DFT-r2SCAN run on Ca2C12HF in P-6m2 finished: density = 2.49 g/cc, energy above the convex hull of competing phases = 75 meV/atom, cohesive energy = 6.60 eV/atom, electronic DOS g(E_F) = 0.18 per eV per atom
r²SCAN+rVV10 run on Ca₂GeSe₃ in Cm finished: density = 4.27 g/cc, energy above the convex hull of competing phases = 57 meV/atom, cohesive energy = 4.35 eV/atom
DFT-r2SCAN run on ScTi₂B₂N₂ in P6̄m2 finished: density = 4.72 g/cc, energy above the convex hull of competing phases = 48 meV/atom, cohesive energy = 6.66 eV/atom, electronic DOS g(E_F) = 0.15 per eV per atom
DFT-r2SCAN run on BaSi₂ in P6/mmm finished: density = 4.26 g/cc, energy above the convex hull of competing phases = 65 meV/atom, cohesive energy = 4.18 eV/atom, electronic DOS g(E_F) = 0.61 per eV per atom; vs experiment: BaSi2 (orthorhombic BaSi2 type, Pnma): density 3.68 g/cm³
DFT-r2SCAN run on Lu₃HfPt₄Sn₄ in P6̄2m finished: density = 13.17 g/cc, energy above the convex hull of competing phases = 51 meV/atom, cohesive energy = 5.66 eV/atom, electronic DOS g(E_F) = 0.16 per eV per atom
DFT-r2SCAN run on Co4Cr2O9 in P321 finished: density = 6.08 g/cc, energy above the convex hull of competing phases = 20 meV/atom, cohesive energy = 5.11 eV/atom
DFT-r2SCAN run on chalcopyrite CuAlS₂ in I4̄2d finished: density = 3.50 g/cc, energy above the convex hull of competing phases = -62 meV/atom, cohesive energy = 4.32 eV/atom; vs experiment: density 3.47 g/cm³ (chalcopyrite)
r²SCAN+rVV10 run on Cs3Rb5(SH)4I4 in R3m finished: density = 3.32 g/cc, energy above the convex hull of competing phases = 24 meV/atom, cohesive energy = 2.94 eV/atom
DFT-r2SCAN run on SrHfO3 in Pnma finished: density = 7.64 g/cc, energy above the convex hull of competing phases = -49 meV/atom, cohesive energy = 6.99 eV/atom; vs experiment: density 7.6 g/cm³ (orthorhombic perovskite)
DFT-r2SCAN run on Au2InGaTe4 in I-4 finished: density = 6.73 g/cc, energy above the convex hull of competing phases = 15 meV/atom, cohesive energy = 2.95 eV/atom
DFT-r2SCAN run on CaPt₂Si₂ in I4/mmm finished: density = 9.28 g/cc, energy above the convex hull of competing phases = 52 meV/atom, cohesive energy = 5.52 eV/atom, electronic DOS g(E_F) = 0.47 per eV per atom
DFT-r2SCAN run on Ta₂O₃F₃ in Pmmn finished: density = 6.24 g/cc, cohesive energy = 6.61 eV/atom, electronic DOS g(E_F) = 0.188 per eV per atom